Computed values

Task: estimate the DFT (r2SCAN) result for Nb2SnC in C2/m.
Answer: CIE L* 74, a* 1, color parameter b* 0.00 and chroma C* 1

Q: What does DFT (r2SCAN) give for Ca2TiPt4Si3 in P-4m2?
A: The g(E$_F$) is 0.65 per eV per atom.

Task: estimate the r²SCAN+U result for monoclinic Zn$_2$CrF$_6$ in P2$_1$/c.
Answer: electric field gradient V$_{zz}$ at Zn -2.87 ×10²¹ V/m², (V$_{xx}$ − V$_{yy}$)/V$_{zz}$ at the Zn site 0.63, magnitude of e²qQ/h at the Zn site 8.47 MHz, highest pure quadrupole resonance frequency of zinc 2.38 MHz, electric field gradient V$_{zz}$ at Cr -6.98 ×10²¹ V/m² and (V$_{xx}$ − V$_{yy}$)/V$_{zz}$ at the Cr site 0.48

Q: What does DFT (r2SCAN) give for MgAg6Zn6 in Immm?
A: The hyperbolic spectral bandwidth Δ(ħω) is 0.00 eV and the mean ε2 over 800–2500 nm (interband only, no Drude term) is 48.

Task: estimate the DFT (r2SCAN) result for tetragonal La$_2$Ni$_3$IrSi$_4$ in P$\bar{4}$m2.
Answer: Fermi-level DOS projected onto La 5d orbitals (per eV per La atom) 0.67, Fermi-level DOS projected onto La 4f orbitals (per eV per La atom) 0.077, Fermi-level DOS projected onto Ni 3d orbitals (per eV per Ni atom) 0.35, Fermi-level DOS projected onto Ir 5d orbitals (per eV per Ir atom) 0.48 and Fermi-level DOS projected onto Si 3p orbitals (per eV per Si atom) 0.31

Q: What does r²SCAN+U give for tetragonal CdCoFeF$_6$ in P4$_2$nm?
A: The mean Cd Bader volume is 14.2 Å^3, the mean Co Bader volume is 9.5 Å^3, the mean Fe Bader volume is 10.0 Å^3 and the mean F Bader volume is 13.9 Å^3.

Task: estimate the DFT (r2SCAN) result for orthorhombic LaMg$_2$Co in Cmcm.
Answer: magnitude of e²qQ/h at the Mg site 4.80 MHz, highest pure quadrupole resonance frequency of magnesium 1.37 MHz, electric field gradient V$_{zz}$ at Co -5.22 ×10²¹ V/m², (V$_{xx}$ − V$_{yy}$)/V$_{zz}$ at the Co site 0.01, magnitude of e²qQ/h at the Co site 53.0 MHz and highest pure quadrupole resonance frequency of cobalt 11.4 MHz

Q: What does r²SCAN+rVV10 give for rhombohedral Rb$_5$Pa$_3$Te$_8$ in R$\bar{3}$m?
A: The shortest Pa–Te bond length is 3.13 Å and the shortest Rb–Te bond length is 3.41 Å.